With DSH, we obtain for hexagonal WO3 in P6/mmm a calculated max. energy gap near EF of 2.222 eV and a calculated HOMO-LUMO gap of 2.222 eV. Experimentally, WO3 (hexagonal, P6/mmm) has an optical gap of 3.17 eV (nanostructure, hydrothermal nanosheet film grown with 20% ethanol, UV-Vis Tauc plot).

With GGA-PBEsol, we obtain for a (11-20)-oriented Ti2CuAl4 surface in R3m (d_slab = 5.6 Å) a work function Φ of 3.93 eV.

With r²SCAN, we obtain for WS2O in P6/mmm (remark: doubtful: the cell and its end members may not have kept one structure) an excess enthalpy over a mechanical mixture of P6/mmm WO3 and P6/mmm WS3 of -10.85 meV per atom.

Calculations on the (10-10) surface of HfAu2Al in P63/mmc (11.4 Å film) with BEEF-vdW yield a work function Φ of 4.40 eV.

Calculations on a neutral P antisite on the Al site (site 1 of 4) in Al7PSb6 in I-4m2 (cell size N_atoms = 28) with HSE yield a calculated max. energy gap near EF of 0.244 eV and a calculated HOMO-LUMO gap of 0.000 eV.

Calculations on Pt3AgAuCu2 in P1 with HISS (remark: doubtful: it includes the strain energy of another functional's geometry) yield an excess enthalpy over a mechanical mixture of C2/m Pt3Ag2Cu2 and C2/m Pt3Au2Cu2 of -3.109 meV per atom.

With DFT-LDA, we obtain for a (100)-oriented CdSnZn2Te4 surface in I-4 (d_slab = 16.3 Å) (remark: doubtful: it includes the strain energy of another functional's geometry) a surface formation energy of 0.34 J/m^2.

With HSE, we obtain for a (100) film of RuCuAl4 (about 12 Å thick, with Ga for the outermost Al) a work function Φ of 4.26 eV.